[HISS] SrMn2F6(10-11) slab (#162), 3.5 Å thick film: calculated energy gap = 5.5 eV
[HSEsol] In4Sn5(010) slab (#12), 7.2 Å thick film: calculated energy gap = 0.0 eV
[r²SCAN+SOC] Pt2Au3Ag2 (C2/m), (100) surface, 9.5 Å film: calculated energy gap = 0.0 eV
[HSE06+D3(BJ)] IrNi3Se8 (#164): calculated energy gap = 0.0 eV